Simulation summary

Formula, Symmetry, System, Method, Result, experimental value
cubic BaO3Sc, #221, -, DFT-r2SCAN, ρ_calc 5.25 g/cm^3; decomposition energy (negative if stable) 101 meV/atom; cohesion energy 5.96 eV atom⁻¹; density of states at the Fermi energy 0.69 per eV per atom, -
cubic GeTe, Fm-3m, -, vdW-DF3-opt2, ρ_calc 6.24 g/cm^3; decomposition energy (negative if stable) 11 meV/atom, density = 6.14 g/cm³ (halite)
tetragonal Hf2InPd2, #127, -, DFT-r2SCAN, ρ_calc 12.01 g/cm^3; decomposition energy (negative if stable) 10 meV/atom; cohesion energy 5.34 eV atom⁻¹; density of states at the Fermi energy 0.47 per eV per atom, -
rhombohedral NTi3, #167, -, r²SCAN+rVV10, ρ_calc 4.79 g/cm^3; decomposition energy (negative if stable) 29 meV/atom; cohesion energy 5.99 eV atom⁻¹; density of states at the Fermi energy 0.74 per eV per atom, -
NiIr4, I4/m, -, DFT-r2SCAN, ρ_calc 20.23 g/cm^3; decomposition energy (negative if stable) 16 meV/atom; cohesion energy 6.62 eV atom⁻¹; density of states at the Fermi energy 1.01 per eV per atom, -
LaRuSi2, P21/m, -, DFT-r2SCAN, ρ_calc 6.42 g/cm^3; decomposition energy (negative if stable) -25 meV/atom; cohesion energy 5.77 eV atom⁻¹; density of states at the Fermi energy 0.42 per eV per atom, -
tetragonal La2MgNi2, #127, -, DFT-r2SCAN, ρ_calc 6.15 g/cm^3; decomposition energy (negative if stable) -6 meV/atom; cohesion energy 4.02 eV atom⁻¹; density of states at the Fermi energy 0.71 per eV per atom, -
tetragonal BaO6Ta4, #123, -, DFT-HSE06, ρ_calc 11.15 g/cm^3; decomposition energy (negative if stable) 33 meV/atom, -
trigonal antimony selenide (Sb2Se3), #162, -, DFT-r2SCAN, ρ_calc 3.54 g/cm^3; decomposition energy (negative if stable) 105 meV/atom; cohesion energy 2.72 eV atom⁻¹, "Sb2Se3 (Pnma): cohesive energy = 2.82 eV per atom (heats of formation); Sb2Se3 (orthorhombic, Pnma): density = 5.81 g/cm³ (298 K)"
orthorhombic AlMnY, #74, -, r²SCAN+rVV10, ρ_calc 4.74 g/cm^3; decomposition energy (negative if stable) -13 meV/atom; cohesion energy 4.23 eV atom⁻¹; density of states at the Fermi energy 0.79 per eV per atom, -
monoclinic AsTe5Zr4, #12, -, r²SCAN+rVV10, ρ_calc 6.57 g/cm^3; decomposition energy (negative if stable) 23 meV/atom; cohesion energy 5.06 eV atom⁻¹; density of states at the Fermi energy 0.37 per eV per atom, -
orthorhombic Ca2HPd10, #35, -, DFT-r2SCAN, ρ_calc 8.68 g/cm^3; decomposition energy (negative if stable) 35 meV/atom; cohesion energy 4.01 eV atom⁻¹; density of states at the Fermi energy 0.88 per eV per atom, -
rhombohedral Ba2O8P2Sr, #166, -, DFT-r2SCAN, ρ_calc 4.97 g/cm^3; decomposition energy (negative if stable) 9 meV/atom; cohesion energy 5.87 eV atom⁻¹, -
rhombohedral BeS4Zn3, #160, -, r²SCAN+rVV10, ρ_calc 3.82 g/cm^3; decomposition energy (negative if stable) 35 meV/atom; cohesion energy 3.65 eV atom⁻¹, -
monoclinic Hf8Se32TaTe7, #12, -, vdW-DF-cx, ρ_calc 6.79 g/cm^3; decomposition energy (negative if stable) 66 meV/atom, -
hexagonal C2Cr4GaOs, #187, -, DFT-r2SCAN, ρ_calc 9.27 g/cm^3; decomposition energy (negative if stable) 39 meV/atom; cohesion energy 5.01 eV atom⁻¹; density of states at the Fermi energy 0.70 per eV per atom, -
trirutile iron(II) tantalate, -, -, DFT-r2SCAN, ρ_calc 8.21 g/cm^3; decomposition energy (negative if stable) -16 meV/atom; cohesion energy 6.89 eV atom⁻¹, "density = 7.8 g/cm³ (skogbolite, tetragonal, specific gravity of mineral)"
tetragonal AgSc2Zr, #123, -, DFT-r2SCAN, ρ_calc 5.49 g/cm^3; decomposition energy (negative if stable) 29 meV/atom; cohesion energy 4.27 eV atom⁻¹; density of states at the Fermi energy 1.00 per eV per atom, -
tetragonal Ir5Ru4, #139, -, DFT-r2SCAN, ρ_calc 18.14 g/cm^3; decomposition energy (negative if stable) 26 meV/atom; cohesion energy 6.76 eV atom⁻¹; density of states at the Fermi energy 0.87 per eV per atom, -
Nb3C2, R-3m, -, DFT-r2SCAN, ρ_calc 7.75 g/cm^3; decomposition energy (negative if stable) 16 meV/atom; cohesion energy 7.54 eV atom⁻¹; density of states at the Fermi energy 0.34 per eV per atom, -
TaRh, P4/mmm, -, DFT-r2SCAN, ρ_calc 15.11 g/cm^3; decomposition energy (negative if stable) 23 meV/atom; cohesion energy 7.16 eV atom⁻¹; density of states at the Fermi energy 0.71 per eV per atom, -
orthorhombic GeN2Ti4, #63, -, DFT-r2SCAN, ρ_calc 5.63 g/cm^3; decomposition energy (negative if stable) 46 meV/atom; cohesion energy 6.01 eV atom⁻¹; density of states at the Fermi energy 0.46 per eV per atom, -
cubic ordered Mg0.75Zn0.25S, #215, -, DFT-r2SCAN, ρ_calc 2.53 g/cm^3; decomposition energy (negative if stable) 35 meV/atom; cohesion energy 3.77 eV atom⁻¹, -
tetragonal InKTe2, #140, spin-paired calculation, r²SCAN+rVV10, ρ_calc 5.01 g/cm^3; cohesion energy 3.03 eV atom⁻¹, -
NaAlTe2, I-42d, -, r²SCAN+rVV10, ρ_calc 3.82 g/cm^3; decomposition energy (negative if stable) 7 meV/atom; cohesion energy 3.27 eV atom⁻¹, -
Ba3Hf2O7, I4/mmm, -, DFT-r2SCAN, ρ_calc 7.70 g/cm^3; decomposition energy (negative if stable) -1 meV/atom; cohesion energy 6.75 eV atom⁻¹, -
tetragonal CeGeMn, #129, -, DFT-r2SCAN, ρ_calc 6.77 g/cm^3; decomposition energy (negative if stable) -33 meV/atom; cohesion energy 4.34 eV atom⁻¹; density of states at the Fermi energy 0.32 per eV per atom, -
monoclinic InSi16Zr15, #8, -, DFT-r2SCAN, ρ_calc 5.65 g/cm^3; decomposition energy (negative if stable) 67 meV/atom; cohesion energy 5.93 eV atom⁻¹; density of states at the Fermi energy 0.30 per eV per atom, -
orthorhombic AuGaSr, #44, -, r²SCAN+rVV10, ρ_calc 8.38 g/cm^3; decomposition energy (negative if stable) -25 meV/atom; cohesion energy 3.64 eV atom⁻¹; density of states at the Fermi energy 0.51 per eV per atom, -
TaV2W2Si10, C2, -, DFT-r2SCAN, ρ_calc 7.79 g/cm^3; decomposition energy (negative if stable) 27 meV/atom; cohesion energy 5.70 eV atom⁻¹; density of states at the Fermi energy 0.31 per eV per atom, -
orthorhombic O5Sr2W, #62, -, r²SCAN+rVV10, ρ_calc 6.76 g/cm^3; decomposition energy (negative if stable) 15 meV/atom; cohesion energy 6.33 eV atom⁻¹, -
tetragonal sodium ferrite (NaFeO2), #92, -, r²SCAN+U, ρ_calc 3.31 g/cm^3; decomposition energy (negative if stable) 10 meV/atom, NaFeO2 (phase not stated): density = 4.05 g/cm³